DFT results

## TiIrGe (No. 62), (1 0 1)-oriented surface
r²SCAN results
work function: 4.25 eV

## Hg4Ti2Te3S (No. 164)
r²SCAN results
density: 8.10 g/cm³
energy above competing phases: 53 meV/atom
cohesive energy: 2.67 eV/atom
states at Fermi level: 0.30 per eV per atom

## double perovskite Ca2ScTaO6
r²SCAN results
magnetic moment: 0.00 μB per atom

## Co2NiSn3 (P6/mmm), (0001) surface
r²SCAN results
surface energy: 0.94 J/m²

## Na2HfCl6 (No. 148), (0001)-oriented surface
HSE06, as a correction to r²SCAN+rVV10 results
ionisation energy by HSE06: 8.80 eV

## VCr2C2H (No. 164)
r²SCAN results
magnetic moment: 0.00 μB per atom

## AlSe (No. 160)
r²SCAN+rVV10 results
barrier to sliding: 1.05 meV/Å²
barrier to sliding, at the harder gap if there are two: 1.05 meV/Å²

## Bi3SbS6 (Pm)
r²SCAN+rVV10 results
bulk modulus: 35 GPa

## Cs2Rb2NaSnWO3F9 (R3m)
r²SCAN results
magnetic moment: 0.00 μB per atom

## ScIrMo2O8 (No. 12)
r²SCAN+U results
volume: 11.3 Å³ per atom

## Ba2Sr2GeTe2 (No. 43)
r²SCANh results
calculated least direct gap: 1.47 eV
calculated band gap with spin-orbit coupling: 1.44 eV
density: 4.93 g/cm³
energy above competing phases: 72 meV/atom

## FeCo2 (No. 123)
r²SCAN results
shear modulus: 113 GPa
Young's modulus: 286 GPa

## La3Cu3Sn2Se2 (No. 199), (1 1 0)-oriented surface
r²SCAN results
remark: may be polar
surface energy: 0.86 J/m²

## Ni2NbIn (Fm-3m)
r²SCAN results
density: 9.33 g/cm³
energy above competing phases: 51 meV/atom
cohesive energy: 4.74 eV/atom
states at Fermi level: 0.54 per eV per atom

## Nb7V8O28(PO4) (No. 1)
r²SCAN+U results
formation energy: -2.74 eV per atom

## RbAg2VSe3S (No. 1)
G0W0 with spin-orbit coupling results
calculated band gap: 1.77 eV

## Fe3Al2 (No. 47)
r²SCAN results
volume: 12.4 Å³ per atom

## LaY2Pt9 (No. 166)
r²SCAN results
shear modulus: 63 GPa
Young's modulus: 170 GPa

## ZrTaVIr3Sn2Bi (Cm)
HSE results
calculated least direct gap: 1.69 eV

## In3GaO6 (No. 206)
HSE results
complexity factor of the electrons in HSE06: 1
electron mass in HSE06, in the lightest direction: 0.23 mₑ
electron mass in HSE06, in the heaviest direction: 0.23 mₑ
assured complexity factor of the electrons in HSE06: 1
assured density-of-states mass of the electrons in HSE06: 0.23 mₑ
least vertical distance from the electrons' band to the next, near its edge, in HSE06, up to 5 eV: 3.99 eV

## Ga15TiSn7IrO40 (No. 1)
r²SCANh results
calculated band gap: 1.98 eV

## GaZrTe3 (No. 148)
HSE results
calculated least direct gap: 1.06 eV
calculated band gap with spin-orbit coupling: 0.45 eV

## TeSO6 (C2/m)
r²SCAN+D4 results
exfoliation energy: 13.9 meV/Å²
exfoliation energy without the dispersion term: 2.4 meV/Å²

## PrCdPSe (No. 156), elements: metals
r²SCAN+rVV10 results
energy of the cheapest swap of two unlike atoms: 1.83 eV

## Os4PbSb12 (Im-3), (100) surface
r²SCAN results
surface energy: 0.76 J/m²

## Zn15GeTe16 (No. 217), (1 1 0)-oriented surface
r²SCAN+rVV10 results
remark: perhaps lowered by a distortion
surface energy: 0.53 J/m²

## Mg2Zr (P-3m1)
GGA-PBEsol results
volume: 22.5 Å³ per atom

## Ga7Se10 (R32)
the study of doping limits (r²SCAN+rVV10, against HSE06's band edges) results
n-type doping limit below the conduction-band bottom: 0.53 eV

## Sc2CO (No. 141)
RPBE results
adsorption energy of H by RPBE: -0.63 eV
adsorption energy of O by RPBE: -0.56 eV

## CaB2O4 (No. 173), (20-21)-oriented surface
r²SCAN results
surface energy: 1.15 J/m²

## Li2MgSiTe3Se (No. 7)
HSE results
calculated least direct gap: 2.54 eV
calculated band gap with spin-orbit coupling: 2.44 eV

## La3Mo2N6 (No. 139), (1 1 0)-oriented surface
r²SCAN results
surface energy: 1.20 J/m²